1. NaN3 in C2/m: r2SCAN volume 14.3 Å³ per atom
2. BaMnGa2Ge in P4/mmm, -1.2% biaxial strain in the (100) plane: r2SCAN density of states within about 0.2 eV of the Fermi level 0.377 states/eV per atom, energy relative to the unstrained cell 4.175 meV/atom, mean in-plane stress, positive in tension -2.777 GPa